Q: What does HISS give for Cr_Hf in monoclinic HfO2 (net spin 1 μB at charge +1 and 2 μB at charge 0)?
A: The mass-weighted displacement ΔQ between the charge states (+1/0) is 3.37 amu^½ Å and the largest displacement of an atom between the charge states (+1/0) is 0.26 Å.

Q: What does HISS give for the Sc_Ga–H_i complex in GaN (net spin 1 μB at charge 0 and 0 μB at charge -1) (remark: one charge is never the lowest (negative U); the pair isn't bound at some charges)?
A: The mass-weighted displacement ΔQ between the charge states (0/-1) is 2.01 amu^½ Å and the largest displacement of an atom between the charge states (0/-1) is 0.29 Å.